First-principles data

[DFT-PBEsol] Hf5Se in C2/m, fixed Hf5Te cell (remark: without LO-TO splitting): highest Γ-point phonon frequency = 134 1/cm